Calculated properties

crystal & space group & theory & E_form [eV per atom] \\
\hline
Ti3Rh & Pm-3n & LAK & -0.4 \\